Task: estimate the r²SCAN result for H_i defect in amorphous In-Ta oxide, cation ratio In:Ta = 5:1 (-1 charge state, H coordinated to one Ta (1.77 Å) and two In (2.05, 2.14 Å), nearest O 2.15 Å from H) (remark: a learned potential made the glass; this method's wavenumbers just missed their lab check).
Answer: highest-frequency H vibrational mode (harmonic) 1831 cm⁻¹ and net charge on H by Bader partitioning -0.49 e

Q: What does r²SCAN give for H_i defect in amorphous In-Hf-Zn oxide, cation ratio In:Hf:Zn = 3:1:2 (charge -1, with H bonded to Zn at 1.96 Å, Hf at 2.05 Å, Hf at 2.15 Å, In at 2.37 Å, and 2.29 Å from the nearest O) (remark: a learned potential made the glass; this method's wavenumbers just missed their lab check)?
A: The highest-frequency H vibrational mode (harmonic) is 1345 cm⁻¹ and the net charge on H by Bader partitioning is -0.59 e.

Task: estimate the r²SCAN result for an H-occupied O vacancy in amorphous Sn-Zn oxide with Sn:Zn = 2:1 (-1 charge state, H–Sn bond length 1.85 Å, shortest H···O distance 2.48 Å) (remark: a learned potential made the glass; this method's wavenumbers just missed their lab check).
Answer: highest-frequency H vibrational mode (harmonic) 1459 cm⁻¹ and net charge on H by Bader partitioning -0.50 e